DFT results

1. AlI3 adsorbed on Al/Ni-terminated NiAl(110) precovered with 12.8 Al per nm², 0.94 nm² cell: rev-vdW-DF2 (remark: this method missed its lab check on clean surfaces; it may split as it lands) change in adsorption energy from the clean surface (positive if weaker) 0.17 eV